Formula  Space group  System  Theory  Remark  Result
InNi2  Cmcm, no. 63  -  DFT (r2SCAN)  -  power reflection coefficient at 589 nm 55.93 %; index of refraction n for 589 nm light 1.852; extinction coefficient κ (λ = 589 nm) 2.945; index of refraction n for 193 nm light 1.381; extinction coefficient κ (λ = 193 nm) 2.275
Ni8MoV  P4/m, no. 83  uniaxial strain ε = +0.8% along [100]  vdW-DF-C09  -  density of states within about 0.2 eV of the Fermi energy 1.178 states/eV per atom
GaAl2ZnLa  I4mm, no. 107  in the unit cell of LaZnAl2Si  HSE03  -  computed energy band gap 0.00 eV
Al2Zn5Ca2  P4/mmm, no. 123  in the unit cell of Ca2Ag5Al2  DFT (LDA)  doubtful  density of states within about 0.2 eV of the Fermi energy 0.391 states/eV per atom
trirutile zinc tantalate  -  biaxial ε∥ = +1%, (100) plane  hybrid DFT (HSE06)  -  lowest photon energy hν with α ≥ 10 μm⁻¹ 4.945 eV; power reflection coefficient at 589 nm 14.30 %; index of refraction n for 589 nm light 2.216; extinction coefficient κ (λ = 589 nm) 0.000; index of refraction n for 193 nm light 2.591; extinction coefficient κ (λ = 193 nm) 1.395
CrAs2Se6  R3, no. 146  -  r²SCAN+rVV10  -  cell volume per atom 25.6 Å3/atom
Al2NP  Pmma  -  HSE06+D3  -  lattice constant a 4.939 Å; lattice parameter b 3.518 Å; c-axis length 6.493 Å; crystal density 2.913 g cm⁻³; average distance from each atom to its closest neighbor 1.962 Å
Zn2HgMgSe2S2  Cm, no. 8  -  DFT (r2SCAN)  -  B0 60 GPa
Nb2WGe2Si4  C2/m, no. 12  -  DFT (r2SCAN)  -  cell volume per atom 14.8 Å3/atom
ZnInI3  C2/m, no. 12  -  DFT (LDA)  -  lowest photon energy hν with α ≥ 10 μm⁻¹ 2.726 eV; power reflection coefficient at 589 nm 25.21 %; index of refraction n for 589 nm light 3.017; extinction coefficient κ (λ = 589 nm) 0.000; index of refraction n for 193 nm light 1.611; extinction coefficient κ (λ = 193 nm) 1.607
AuGaSTe  R3m  -  DFT (LDA)  doubtful: it includes the strain energy of another functional's geometry  ΔEf -0.15 eV atom⁻¹
SnAg6SO8  I4_1/amd, no. 141  biaxial ε∥ = -1%, (110) plane  DFT (PBEsol)  -  strain energy 0.927 meV per atom; average of the two in-plane principal stresses (tension taken as positive) -0.898 GPa
Ag3CoTi4  P4/mmm, no. 123  -  HSE12  -  cell volume per atom 16.5 Å3/atom
Ga3AgPtPd3La2  Cm, no. 8  biaxial ε∥ = -2%, (001) plane  DFT (PBEsol)  -  cell volume per atom 19.0 Å3/atom
Zr2VN3  Immm  -0.5% uniaxial strain along [100]  DFT (PBEsol)  -  density of states within about 0.2 eV of the Fermi energy 0.493 states/eV per atom; spin polarization near EF 22.78 %; maximum atom-resolved spin moment 1.099 μ_B; strain energy 0.311 meV per atom; axial stress under uniaxial loading (tensile positive) -1.807 GPa
In6P4AsSb  P3m1, no. 156  (0001) biaxial strain, ε∥ = -3%, ε⊥ = 0  rMS-RPBEl  -  strain energy 23.23 meV per atom; average of the two in-plane principal stresses (tension taken as positive) -4.587 GPa
Ga5CoLu  P4/mmm, no. 123  uniaxially strained by +1.6% along [110], zero transverse strain  DFT (PBEsol)  -  density of states within about 0.2 eV of the Fermi energy 0.283 states/eV per atom; strain energy 1.852 meV per atom; axial stress under uniaxial loading (tensile positive) 2.558 GPa
ZrCaK2Se4  P2/m, no. 10  -  HSEsol  -  computed direct gap Eg,dir 1.523 eV
Pt2Mo2Se5Te3  Pm, no. 6  -  rev-vdW-DF2  -  ΔEf -0.24 eV atom⁻¹
Al4InSb2As3  I-4m2, no. 119  -  DFT (LDA)  -  computed direct gap Eg,dir 0.775 eV
2H-CuAlO2  P63/mmc  -  QSGW  -  computed energy band gap 4.44 eV
ReSrF6  R-3, no. 148  -  DFT (PBEsol)  doubtful  harmonic average of the effective mass of holes over crystal directions 8.603 m0
ZrTi5  Amm2, no. 38  -  PET-OMat-S (machine-learned potential)  -  cell volume per atom 18.4 Å3/atom
SnCe2LaO  P4/mmm, no. 123  -  hybrid DFT (HSE06)  -  computed energy band gap 0.00 eV
Sn4HfS4Se6  P3m1, no. 156  -  rSCAN  doubtful: it includes the strain energy of another functional's geometry  ΔEf -0.69 eV atom⁻¹
InB4Sb5  Imm2  -  OFR2  -  density of states within about 0.2 eV of the Fermi energy 0.084 states/eV per atom
CdZn3Se4  Cm, no. 8  -  hybrid DFT (HSE06)  -  ΔEf -0.83 eV atom⁻¹
Ag5Pd4  Immm, no. 71  biaxial ε∥ = +3%, (100) plane  PET-MAD-S 1.6 (machine-learned potential)  -  cell volume per atom 16.8 Å3/atom
Al3AgPr  I4mm, no. 107  -  PET-OMat-S (machine-learned potential)  -  Hill-averaged shear modulus GH 41.95 GPa; polycrystalline Young's modulus (Hill) 106.6 GPa; elastic constant C11 123.8 GPa; elastic constant C12 43.77 GPa; elastic constant C13 61.47 GPa; elastic constant C33 116.0 GPa
Zr6O2N  P-31m, no. 162  in the unit cell of Zr6C2N  DFT (PBEsol)  -  density of states within about 0.2 eV of the Fermi energy 0.599 states/eV per atom; Hill-averaged shear modulus GH 81.21 GPa; polycrystalline Young's modulus (Hill) 204.2 GPa; elastic constant C11 286.4 GPa; elastic constant C12 71.87 GPa; elastic constant C13 71.56 GPa
Sn2SiGe2  Cm, no. 8  -  DFT (r2SCAN)  -  lattice constant a 21.97 Å; lattice parameter b 4.223 Å; c-axis length 5.979 Å; crystal density 5.104 g cm⁻³; average distance from each atom to its closest neighbor 2.504 Å; ∠(a, c) of the conventional cell 105.5 deg
Pb3CdSe2Te2  R-3m  -1.5% biaxial strain in the (11-20) plane  DFT (r2SCAN)  -  c-axis length 42.55 Å; crystal density 7.971 g cm⁻³; average distance from each atom to its closest neighbor 3.026 Å; shortest Pb–neighbor distance in the first coordination shell 3.081 Å; longest Pb bond length in the first coordination shell 3.227 Å; ε⊥ (normal to the (11-20) plane) 1.792 %